Relaxed structures from a DFT study of P substituting for Co at the coincidence interface of B20 CoSi(001) with N-terminated TiN(111)

They can include metastable forms and reference structures, such as a clean host or a free molecule. Learned potentials proposed many of the starting structures, and made any amorphous part.

A periodic cell (Co71N60PSi72Ti45), relaxed in r2SCAN with the first 54 atoms held:
249
Lattice="8.7644 0 0 -4.3822 13.1466 0 0.7467 -0.1852 22.2947" pbc="T T T"
Ti 0.09 1.75 17.892
Ti 5.977 6.956 17.897
Ti 0.124 12.297 17.925
Ti 6.015 1.684 18.019
Ti 1.597 4.384 18.033
Ti 4.493 4.379 17.973
Ti 3.064 6.923 18.027
Ti 3.074 1.722 18.06
Ti 7.395 4.309 18.058
Ti 0.034 7.047 18.051
Ti 1.582 9.596 18.06
Ti 4.477 9.56 18.067
Ti -1.312 9.662 18.142
Ti -2.784 12.291 18.069
Ti 3.059 12.15 18.187
N 5.948 5.239 18.941
N 3.077 0.031 19.008
N 5.958 -0.015 18.958
N 1.532 2.603 18.969
N 4.574 2.638 19.04
N 7.462 2.602 19.043
N 3.011 5.203 19.038
N 0.084 5.272 19.012
N 8.906 0.105 19.114
N 4.559 7.703 19.064
N -1.406 7.953 19.092
N 0.186 10.664 19.104
N 1.567 7.877 19.211
N 3.033 10.432 19.178
N -2.846 10.471 19.238
Co 2.188 0.262 20.638
Si 5.327 7.133 20.629
Co -2.133 9.058 20.647
Co 2.132 9.245 20.639
Co 6.234 0.248 20.744
Si 5.294 2.733 20.652
Si 1.304 2.799 20.677
Si 0.887 11.247 20.675
Si -0.209 4.94 20.756
Co 2.172 4.979 20.778
Co 6.237 5.01 20.767
Si 1.281 7.085 20.806
Si -3.098 11.272 20.809
Si 8.546 0.301 20.894
Co 7.627 2.656 21.034
Co 3.392 11.308 21.538
Si 4.17 0.264 21.617
Si -0.113 9.065 21.648
Si 4.188 4.735 21.657
Co -0.956 6.961 21.7
Si 4.215 9.076 21.666
Co 3.294 2.582 21.787
Co 3.347 6.999 21.851
Co -1.056 11.274 21.852
Co 0.276 1.77 0.295
Co 4.824 1.878 0.5
Si 5.757 4.082 0.533
Si 1.229 4.104 0.634
Co 0.41 6.201 0.625
Co 4.814 10.546 0.616
Co 0.455 10.613 0.623
Si 1.317 12.825 0.602
Si -3.14 12.876 0.624
Co 4.82 6.246 0.667
Si 5.689 8.43 0.662
Si 1.281 8.494 0.705
Si 7.017 1.879 1.271
Si 2.679 1.853 1.479
Co -0.848 3.962 1.532
Co 3.584 4.003 1.54
Si -1.695 6.202 1.451
Si 2.683 6.236 1.548
Si 2.662 10.675 1.454
Co -0.827 12.791 1.542
Co 3.536 12.79 1.505
Co -0.826 8.377 1.561
Co 3.561 8.41 1.584
Si -1.688 10.612 1.558
Co 5.736 0.568 2.748
Co 1.33 0.561 2.771
Si 0.462 2.666 2.804
Si 4.889 2.675 2.801
Co 1.341 4.902 2.799
Co 5.745 4.901 2.779
Co 1.348 9.328 2.82
Co 5.726 9.304 2.819
Si 0.491 11.475 2.844
Si 4.855 11.463 2.829
Si 0.483 7.053 2.861
Si 4.88 7.053 2.86
Si 7.858 0.516 3.619
Si 3.496 0.502 3.655
Co 2.614 2.718 3.684
Co 7.002 2.718 3.686
Si -0.888 4.861 3.651
Si 3.503 4.859 3.662
Co -1.753 7.1 3.711
Co 2.621 7.104 3.718
Si -0.889 9.251 3.682
Si 3.476 9.273 3.681
Co -1.762 11.506 3.71
Co 2.625 11.516 3.693
Co 0.435 1.814 4.965
Co 4.831 1.812 4.967
Si 5.691 4.037 5.012
Si 1.305 4.051 5.012
Co 0.435 6.192 4.987
Co 4.821 6.189 4.98
Si 1.296 8.439 5.019
Si 5.684 8.438 5.018
Co 0.426 10.604 4.964
Co 4.799 10.596 4.967
Si -3.083 12.825 5.005
Si 1.3 12.818 5.025
Si 2.7 1.854 5.83
Si 7.057 1.864 5.842
Si -1.689 6.25 5.848
Si 2.678 6.245 5.842
Si -1.697 10.633 5.832
Co -0.839 4.004 5.882
Co 3.553 3.98 5.873
Co -0.835 8.384 5.891
Co 3.532 8.395 5.885
Si 2.667 10.66 5.859
Co -0.831 12.765 5.882
Co 3.531 12.787 5.868
Co 1.4 0.541 7.119
Co 5.749 0.518 7.148
Co 1.373 4.926 7.149
Co 5.771 4.897 7.135
Co 1.34 9.339 7.084
Co 5.759 9.312 7.115
Si 4.851 11.469 7.149
Si 4.877 2.635 7.247
Si 0.519 2.698 7.151
Si 4.889 7.082 7.162
Si 0.5 7.118 7.272
Si 0.467 11.423 7.322
Si 7.852 0.458 8.028
Si 3.5 4.825 7.999
Si -0.864 4.881 8.048
Co -1.776 11.459 8.025
Si 3.551 0.433 8.08
Co 2.67 2.705 8.089
Co 7.03 2.762 8.107
Co -1.732 7.083 8.082
Co 2.622 7.09 8.061
Si 3.365 9.218 8.055
Si -0.821 9.303 8.053
Co 2.575 11.516 8.213
Co 4.763 10.544 9.14
Co 0.455 1.826 9.163
Co 4.832 6.148 9.171
Co 0.496 6.166 9.338
Si 5.688 8.44 9.331
Si -3.059 12.845 9.348
Co 4.803 1.779 9.442
Si 5.677 4.043 9.367
Si 1.352 4.055 9.38
Si 7.184 1.848 10.196
Si 2.794 6.03 10.215
Co 3.625 8.207 10.182
Co -0.919 8.429 10.192
Co -0.97 12.603 10.229
Co 3.679 12.805 10.236
Si 2.415 1.835 10.332
Si 2.892 10.461 10.346
Si 1.353 12.988 10.273
Co 3.615 3.858 10.402
Co -0.674 4.088 10.394
Si 6.836 6.064 10.366
Si 1.365 8.029 10.362
Si -2.221 10.535 10.391
P 0.117 10.478 10.535
N 7.385 2.632 11.786
N 3.043 5.252 11.822
N 1.664 2.446 11.892
N 4.491 2.688 11.892
N 0.063 5.17 11.941
N 6.033 5.469 11.922
N 8.868 -0.076 11.993
N 4.456 7.943 11.987
N 3.064 -0.044 12.051
N -1.334 7.899 12.056
N 1.517 7.856 12.104
N -2.755 10.502 12.056
N 2.943 10.53 12.086
N 1.53 13.02 12.051
N 0.171 10.49 12.193
Ti 4.491 0.98 12.945
Ti 0.162 3.467 12.881
Ti 7.446 0.856 12.956
Ti 3.045 3.513 12.986
Ti 5.938 3.559 12.954
Ti 1.518 6.069 13.01
Ti 4.526 6.205 12.979
Ti 3.053 8.742 13.013
Ti 5.944 8.741 13.043
Ti 4.496 11.43 13
Ti 1.579 0.827 13.056
Ti -1.319 6.159 13.112
Ti 0.064 8.721 13.123
Ti -1.34 11.467 13.101
Ti 1.584 11.414 13.249
N 5.964 1.765 14.228
N 1.568 4.337 14.244
N 4.499 4.407 14.227
N 7.431 4.353 14.249
N 0.107 1.725 14.26
N 3.054 1.744 14.277
N 0.131 6.982 14.349
N 3.017 6.995 14.297
N 5.949 7.025 14.311
N 4.487 9.632 14.341
N -2.817 12.238 14.34
N 3.066 12.264 14.343
N -1.349 9.636 14.382
N 1.574 9.614 14.413
N 0.107 12.262 14.39
Ti 7.418 2.647 15.428
Ti 3.044 0.005 15.527
Ti 5.98 0.038 15.514
Ti 1.577 2.613 15.474
Ti 4.508 2.63 15.472
Ti 0.115 5.217 15.531
Ti 3.044 5.241 15.466
Ti 5.95 5.263 15.474
Ti 4.473 7.866 15.534
Ti 8.87 -0.06 15.559
Ti -1.346 7.895 15.556
Ti 1.583 7.87 15.565
Ti -2.803 10.482 15.584
Ti 0.104 10.483 15.613
Ti 3.057 10.477 15.612
N 1.59 0.866 16.736
N 4.505 0.915 16.717
N 7.427 0.876 16.698
N 0.107 3.497 16.685
N 3.031 3.494 16.702
N 5.972 3.496 16.672
N -1.325 6.116 16.714
N 1.563 6.116 16.743
N 4.479 6.096 16.706
N 3.035 8.719 16.81
N 0.107 8.771 16.809
N 5.959 8.768 16.774
N -1.365 11.388 16.779
N 1.614 11.388 16.764
N 4.499 11.368 16.828

A periodic cell (Co71N60PSi72Ti45), relaxed in r2SCAN with the first 54 atoms held:
249
Lattice="8.7644 0 0 -4.3822 13.1466 0 0.7467 -0.1852 22.2947" pbc="T T T"
Ti 0.09 1.75 17.892
Ti 5.977 6.956 17.897
Ti 0.124 12.297 17.925
Ti 6.015 1.684 18.019
Ti 1.597 4.384 18.033
Ti 4.493 4.379 17.973
Ti 3.064 6.923 18.027
Ti 3.074 1.722 18.06
Ti 7.395 4.309 18.058
Ti 0.034 7.047 18.051
Ti 1.582 9.596 18.06
Ti 4.477 9.56 18.067
Ti -1.312 9.662 18.142
Ti -2.784 12.291 18.069
Ti 3.059 12.15 18.187
N 5.948 5.239 18.941
N 3.077 0.031 19.008
N 5.958 -0.015 18.958
N 1.532 2.603 18.969
N 4.574 2.638 19.04
N 7.462 2.602 19.043
N 3.011 5.203 19.038
N 0.084 5.272 19.012
N 8.906 0.105 19.114
N 4.559 7.703 19.064
N -1.406 7.953 19.092
N 0.186 10.664 19.104
N 1.567 7.877 19.211
N 3.033 10.432 19.178
N -2.846 10.471 19.238
Co 2.188 0.262 20.638
Si 5.327 7.133 20.629
Co -2.133 9.058 20.647
Co 2.132 9.245 20.639
Co 6.234 0.248 20.744
Si 5.294 2.733 20.652
Si 1.304 2.799 20.677
Si 0.887 11.247 20.675
Si -0.209 4.94 20.756
Co 2.172 4.979 20.778
Co 6.237 5.01 20.767
Si 1.281 7.085 20.806
Si -3.098 11.272 20.809
Si 8.546 0.301 20.894
Co 7.627 2.656 21.034
Co 3.392 11.308 21.538
Si 4.17 0.264 21.617
Si -0.113 9.065 21.648
Si 4.188 4.735 21.657
Co -0.956 6.961 21.7
Si 4.215 9.076 21.666
Co 3.294 2.582 21.787
Co 3.347 6.999 21.851
Co -1.056 11.274 21.852
Co 0.271 1.772 0.297
Co 4.814 1.88 0.498
Si 5.745 4.088 0.527
Si 1.223 4.112 0.625
Co 0.401 6.212 0.623
Co 0.444 10.615 0.633
Co 4.805 10.553 0.623
Si 1.306 12.822 0.603
Si -3.151 12.872 0.625
Co 4.811 6.259 0.666
Si 5.685 8.441 0.668
Si 1.276 8.501 0.711
Si 7.005 1.879 1.266
Si 2.663 1.849 1.473
Co -0.862 3.975 1.512
Co 3.57 4.013 1.53
Si -1.705 6.221 1.45
Si 2.673 6.254 1.549
Si 2.65 10.68 1.464
Co -0.841 12.788 1.546
Co 3.523 12.787 1.509
Co -0.837 8.398 1.568
Co 3.549 8.43 1.591
Si -1.703 10.623 1.571
Co 5.715 0.565 2.748
Co 1.311 0.555 2.773
Si 0.439 2.667 2.772
Si 4.868 2.68 2.779
Co 1.319 4.922 2.779
Co 5.726 4.918 2.759
Co 1.33 9.346 2.836
Co 5.707 9.326 2.839
Si 0.468 7.079 2.859
Si 4.865 7.077 2.859
Si 0.468 11.478 2.869
Si 4.836 11.469 2.858
Si 7.829 0.51 3.621
Si -0.909 4.884 3.623
Si 3.48 4.885 3.637
Si 3.467 0.497 3.655
Co 2.582 2.729 3.655
Co 6.978 2.726 3.656
Co -1.774 7.136 3.708
Co 2.598 7.147 3.718
Si -0.907 9.276 3.707
Si 3.463 9.3 3.702
Co -1.78 11.511 3.749
Co 2.606 11.519 3.718
Co 0.396 1.817 4.92
Co 4.793 1.82 4.925
Si 1.272 4.074 4.969
Si 5.661 4.051 4.97
Co 0.404 6.231 4.975
Co 4.79 6.22 4.965
Si 5.668 8.472 5.049
Co 0.396 10.62 5.017
Co 4.776 10.619 5.029
Si -3.121 12.826 5.029
Si 1.265 12.822 5.034
Si 1.276 8.48 5.064
Si 2.642 1.851 5.773
Si 7.023 1.872 5.809
Co -0.875 4.036 5.827
Co 3.52 4.007 5.806
Si -1.717 6.286 5.822
Si 2.65 6.293 5.825
Co -0.857 8.438 5.937
Co 3.503 8.439 5.914
Si -1.713 10.666 5.929
Si 2.623 10.683 5.907
Co -0.862 12.762 5.932
Co 3.498 12.775 5.911
Co 1.326 0.558 7.128
Co 5.688 0.562 7.111
Si 0.447 2.717 7.07
Co 5.739 4.929 7.071
Co 1.327 4.979 7.082
Si 4.806 2.639 7.198
Si 4.844 7.095 7.151
Co 5.751 9.332 7.178
Co 1.31 9.387 7.187
Si 0.473 7.143 7.262
Si 4.851 11.502 7.257
Si 0.405 11.482 7.457
Co 2.558 2.733 7.902
Si 3.451 4.861 7.897
Co 6.982 2.799 8.027
Si -0.889 4.916 7.995
Co -1.783 7.089 8.026
Si 7.74 0.481 8.07
Si 3.511 0.603 8.057
Co 2.574 7.144 8.092
Si 3.396 9.233 8.089
Si -0.844 9.256 8.184
Co -1.777 11.477 8.294
Co 2.46 11.554 8.393
Co 0.351 1.9 9.096
Co 4.773 6.131 9.143
Co 4.726 10.554 9.24
Si 1.308 4.109 9.277
Si 5.718 4.107 9.288
Co 0.456 6.194 9.308
Si 5.588 8.364 9.352
Si -3.088 12.984 9.403
Co 3.569 3.855 9.926
Co 0.311 10.423 10.02
Si 7.119 1.91 10.222
Si 2.741 5.969 10.243
Co -1.106 8.101 10.245
Co 3.501 0.153 10.256
Si 2.161 2.05 10.337
Co -0.712 4.077 10.332
Co 3.598 8.121 10.281
Si 1.222 8.172 10.254
Si 1.265 12.551 10.276
Co 3.61 12.927 10.325
Si 6.752 5.995 10.409
Si -2.053 10.29 10.361
Si 2.775 10.334 10.369
P 4.655 2.019 10.463
N 7.385 2.658 11.835
N 0.048 5.172 11.939
N 3.015 5.263 11.884
N 8.908 -0.066 11.993
N 1.662 2.492 11.971
N 6.025 5.396 11.979
N 1.562 7.845 11.992
N 4.476 7.918 11.992
N -2.731 10.485 11.971
N 0.153 10.5 12.009
N 1.605 12.973 11.994
N 3.054 -0.074 12.094
N 4.593 2.543 12.052
N -1.345 7.869 12.085
N 2.998 10.492 12.081
Ti 7.451 0.831 12.946
Ti 0.147 3.507 12.893
Ti 3.046 3.515 13.013
Ti 1.526 6.087 13.012
Ti 4.521 6.176 12.956
Ti 3.06 8.718 13.029
Ti 0.103 8.79 12.973
Ti -1.299 11.38 13.039
Ti 4.526 11.398 12.99
Ti 1.586 0.795 13.081
Ti 4.494 0.787 13.062
Ti 5.99 3.55 13.073
Ti -1.31 6.169 13.13
Ti 5.954 8.729 13.059
Ti 1.565 11.339 13.165
N 1.579 4.333 14.247
N 4.506 4.389 14.247
N 0.118 1.709 14.281
N 3.066 1.728 14.307
N 5.99 1.724 14.284
N 7.455 4.345 14.28
N 0.14 6.997 14.335
N 3.02 6.99 14.296
N 5.951 7.016 14.318
N -1.33 9.627 14.348
N 4.501 9.626 14.33
N -2.805 12.217 14.331
N 3.069 12.238 14.319
N 1.576 9.597 14.373
N 0.129 12.234 14.366
Ti 3.04 -0.017 15.528
Ti 6.011 0.011 15.514
Ti 1.596 2.598 15.486
Ti 4.522 2.605 15.502
Ti 7.439 2.62 15.464
Ti 0.127 5.197 15.53
Ti 3.059 5.24 15.465
Ti 5.956 5.26 15.488
Ti -1.317 7.903 15.542
Ti 4.481 7.863 15.54
Ti 8.877 -0.071 15.562
Ti 1.571 7.872 15.551
Ti -2.799 10.488 15.571
Ti 0.116 10.495 15.572
Ti 3.069 10.476 15.594
N 1.594 0.854 16.739
N 4.512 0.894 16.72
N 7.434 0.854 16.708
N 0.12 3.493 16.694
N 3.039 3.484 16.707
N 5.979 3.485 16.686
N -1.316 6.124 16.713
N 1.567 6.12 16.74
N 4.483 6.099 16.713
N 3.037 8.719 16.802
N 0.112 8.775 16.802
N 5.967 8.766 16.764
N -1.356 11.376 16.776
N 1.617 11.375 16.758
N 4.504 11.356 16.822

A periodic cell (Co71N60PSi72Ti45), relaxed in r2SCAN with the first 54 atoms held:
249
Lattice="8.7644 0 0 -4.3822 13.1466 0 0.7467 -0.1852 22.2947" pbc="T T T"
Ti 0.09 1.75 17.892
Ti 5.977 6.956 17.897
Ti 0.124 12.297 17.925
Ti 6.015 1.684 18.019
Ti 1.597 4.384 18.033
Ti 4.493 4.379 17.973
Ti 3.064 6.923 18.027
Ti 3.074 1.722 18.06
Ti 7.395 4.309 18.058
Ti 0.034 7.047 18.051
Ti 1.582 9.596 18.06
Ti 4.477 9.56 18.067
Ti -1.312 9.662 18.142
Ti -2.784 12.291 18.069
Ti 3.059 12.15 18.187
N 5.948 5.239 18.941
N 3.077 0.031 19.008
N 5.958 -0.015 18.958
N 1.532 2.603 18.969
N 4.574 2.638 19.04
N 7.462 2.602 19.043
N 3.011 5.203 19.038
N 0.084 5.272 19.012
N 8.906 0.105 19.114
N 4.559 7.703 19.064
N -1.406 7.953 19.092
N 0.186 10.664 19.104
N 1.567 7.877 19.211
N 3.033 10.432 19.178
N -2.846 10.471 19.238
Co 2.188 0.262 20.638
Si 5.327 7.133 20.629
Co -2.133 9.058 20.647
Co 2.132 9.245 20.639
Co 6.234 0.248 20.744
Si 5.294 2.733 20.652
Si 1.304 2.799 20.677
Si 0.887 11.247 20.675
Si -0.209 4.94 20.756
Co 2.172 4.979 20.778
Co 6.237 5.01 20.767
Si 1.281 7.085 20.806
Si -3.098 11.272 20.809
Si 8.546 0.301 20.894
Co 7.627 2.656 21.034
Co 3.392 11.308 21.538
Si 4.17 0.264 21.617
Si -0.113 9.065 21.648
Si 4.188 4.735 21.657
Co -0.956 6.961 21.7
Si 4.215 9.076 21.666
Co 3.294 2.582 21.787
Co 3.347 6.999 21.851
Co -1.056 11.274 21.852
Co 0.269 1.76 0.295
Co 4.811 1.866 0.504
Si 5.741 4.068 0.528
Si 1.217 4.095 0.627
Co 0.4 6.195 0.62
Co 4.806 10.541 0.622
Co 0.446 10.603 0.633
Si 1.302 12.809 0.605
Si -3.154 12.861 0.627
Co 4.809 6.243 0.666
Si 5.682 8.425 0.667
Si 1.273 8.486 0.713
Si 7.001 1.85 1.275
Si -1.708 6.189 1.444
Si 2.655 1.827 1.474
Co -0.866 3.939 1.514
Co 3.566 3.986 1.532
Si 2.668 6.227 1.546
Si 2.647 10.657 1.466
Co -0.842 12.765 1.55
Co 3.523 12.762 1.512
Co -0.837 8.371 1.564
Co 3.548 8.405 1.588
Si -1.704 10.599 1.567
Co 1.309 0.522 2.782
Co 5.71 0.53 2.758
Si 0.434 2.631 2.787
Si 4.857 2.641 2.79
Co 1.316 4.883 2.784
Co 5.72 4.878 2.761
Co 1.327 9.309 2.84
Co 5.708 9.291 2.835
Si 0.464 7.039 2.858
Si 4.859 7.04 2.854
Si 0.465 11.442 2.874
Si 4.833 11.434 2.858
Si 7.829 0.465 3.629
Si -0.915 4.832 3.624
Si 3.467 4.832 3.646
Si 3.46 0.453 3.666
Co 2.581 2.677 3.672
Co 6.97 2.675 3.671
Co -1.776 7.087 3.697
Co 2.595 7.093 3.721
Si -0.906 9.228 3.704
Si 3.456 9.254 3.695
Co -1.782 11.464 3.75
Co 2.601 11.476 3.725
Co 0.399 1.761 4.943
Co 4.779 1.763 4.947
Si 1.268 4.012 4.977
Si 5.641 3.995 4.971
Co 0.4 6.165 4.968
Co 4.774 6.164 4.95
Si 5.671 8.416 5.037
Co 0.405 10.556 5.022
Co 4.774 10.556 5.02
Si -3.122 12.773 5.036
Si 1.26 12.768 5.048
Si 1.268 8.402 5.069
Si 2.636 1.793 5.819
Si 7.011 1.795 5.809
Co 3.495 3.937 5.84
Co -0.874 3.958 5.824
Si -1.741 6.211 5.792
Si 2.642 6.222 5.843
Co -0.857 8.354 5.925
Co 3.504 8.382 5.891
Si -1.705 10.593 5.906
Si 2.618 10.605 5.906
Co -0.864 12.707 5.931
Co 3.49 12.707 5.912
Si 0.442 2.637 7.113
Co 1.3 4.894 7.112
Co 5.693 4.86 7.056
Si 4.837 7.046 7.125
Co 1.327 0.475 7.155
Co 5.69 0.47 7.16
Si 4.805 2.581 7.189
Co 1.315 9.276 7.192
Co 5.767 9.271 7.164
Si 4.833 11.415 7.234
Si 0.432 7.018 7.322
Si 0.428 11.381 7.421
Si -0.909 4.895 7.92
Co 2.614 2.649 8.038
Co 6.935 2.65 7.987
Si 3.396 4.787 7.968
Co -1.802 7.029 7.972
Si 3.468 0.428 8.086
Si 7.759 0.387 8.082
Co 2.571 7.051 8.088
Si 3.407 9.149 8.071
Si -0.828 9.147 8.211
Co -1.763 11.383 8.185
Co 2.448 11.484 8.432
Co 0.345 1.809 9.133
Co 4.742 6.076 9.098
Co 4.753 10.469 9.222
Si 1.283 4.032 9.271
Si 5.589 3.959 9.256
Co 4.806 1.747 9.396
Si 5.704 8.329 9.398
Si -3.178 12.819 9.395
Co -0.867 3.987 9.917
Co 0.266 10.413 10.021
Si 1.205 12.801 10.132
Si 7.077 1.849 10.207
Co 3.631 8.121 10.207
Si 2.287 1.848 10.325
Si 2.816 6.003 10.266
Co -0.949 7.81 10.261
Si 1.332 8.26 10.343
Co -1.115 12.83 10.261
Co 3.534 3.798 10.359
Si 6.506 5.853 10.386
Si 2.806 10.332 10.363
Si -2.048 10.52 10.372
Co 3.609 12.849 10.393
P 0.131 5.827 10.52
N 7.391 2.657 11.798
N 1.618 2.502 11.899
N 4.486 2.727 11.871
N 3.05 5.274 11.879
N 1.598 13.027 11.907
N 8.918 -0.042 12.01
N 6.034 5.396 12.018
N 4.475 7.922 12.002
N -2.731 10.487 11.992
N 0.173 10.523 12.003
N 3.045 0.021 12.056
N 0.161 5.36 12.11
N -1.329 7.9 12.113
N 1.551 7.871 12.083
N 2.997 10.534 12.07
Ti 7.442 0.851 12.938
Ti 4.516 0.997 12.866
Ti 0.148 3.45 12.872
Ti 3.055 3.538 13.001
Ti 5.949 3.561 12.987
Ti 4.528 6.224 13.01
Ti 0.101 8.848 13.006
Ti 3.082 8.767 13.011
Ti 4.537 11.427 12.997
Ti -1.281 11.466 12.984
Ti 1.582 0.847 13.089
Ti 5.973 8.766 13.057
Ti 1.565 11.401 13.145
Ti -1.329 6.213 13.187
Ti 1.614 6.175 13.192
N 5.965 1.765 14.213
N 0.106 1.757 14.253
N 3.072 1.763 14.268
N 1.574 4.357 14.272
N 4.503 4.411 14.256
N 7.447 4.37 14.265
N 3.058 7.04 14.337
N 5.958 7.05 14.339
N 4.505 9.658 14.334
N -2.797 12.245 14.319
N 0.124 12.273 14.331
N 3.062 12.271 14.302
N 0.146 7.036 14.394
N 1.579 9.639 14.373
N -1.33 9.66 14.354
Ti 7.423 2.661 15.432
Ti 3.055 0.011 15.498
Ti 5.984 0.045 15.479
Ti 8.871 -0.029 15.544
Ti 1.589 2.644 15.472
Ti 4.515 2.623 15.473
Ti 3.058 5.248 15.503
Ti 5.959 5.269 15.497
Ti 4.484 7.885 15.546
Ti 0.121 5.223 15.559
Ti -1.322 7.928 15.567
Ti 1.587 7.917 15.58
Ti -2.795 10.522 15.568
Ti 0.11 10.513 15.57
Ti 3.061 10.521 15.584
N 1.595 0.869 16.727
N 4.51 0.91 16.709
N 7.427 0.877 16.689
N 0.111 3.502 16.691
N 3.038 3.491 16.709
N 5.975 3.496 16.679
N -1.321 6.131 16.721
N 4.488 6.111 16.724
N 1.616 11.399 16.749
N 1.568 6.132 16.753
N 3.041 8.746 16.812
N 0.113 8.796 16.807
N 5.972 8.794 16.774
N -1.357 11.403 16.766
N 4.503 11.385 16.815
